First-principles data

unsupported 5-cation-layer ZrO₂ (111) slab cleaved from the centrosymmetric orthorhombic Pbcn phase, indexed with a = 5.0 Å, b = 5.6 Å, c = 5.2 Å, slab cell relaxed in plane, per-area values normalized to the as-cut area, no adsorbates by one-shot HSE06 on r2SCAN+rVV10 orbitals and geometries (remark: not checked against measurements; the Pbcn crystal isn't quite a minimum; the film left that phase as it relaxed, and what it became depends on the search; the k-mesh can miss a band edge) => average ionization potential of the two surfaces 7.91 eV, EA (average of both surfaces) 2.24 eV, theoretical band-gap energy (counting any surface states) 5.68 eV
unsupported (111) nanosheet comprising 5 cationic layers of m-Hf₀.₅Zr₀.₅O₂ (P21/c), Hf and Zr ordered in alternating planes, 4 × (O → 2 F) per face per 49 Å² surface cell by one-shot HSE06 on r2SCAN+rVV10 orbitals and geometries (remark: this method missed its lab check; the k-mesh can miss a band edge) => ionization energy (IE) from the bulk VBM to the higher of the two faces' vacuum levels 10.60 eV, ionization energy (IE) from the bulk VBM to the lower of the two faces' vacuum levels 10.39 eV
substrate-free HfO₂ film 8 cation layers thick, cut parallel to the (112) plane of the tetragonal P42/nmc crystal, indices for (a, b, c) = (3.6, 3.6, 5.2) Å, 3 NH₃(ads) per 36 Å² on each side by r2SCAN+rVV10 (remark: not checked against measurements; the film left that phase as it relaxed, and what it became depends on the search; some molecules are loosely bound and turn easily; sensitive to the arrangement of H; the k-mesh can miss a band edge) => average ionization potential of the two surfaces 5.08 eV, EA (average of both surfaces) 0.81 eV, theoretical band-gap energy (counting any surface states) 4.26 eV